- substitutional Ti on an Ga site near the amorphous HfO2/amorphous InGa3Zn2O8 interface, z = 3.0 Å into amorphous InGa3Zn2O8, with z = 0 at interface 1: DFT (r2SCAN) (remark: one site in one model; shallow levels aren't counted) Fermi-level-independent charge state in the band gap of amorphous InGa3Zn2O8 1 e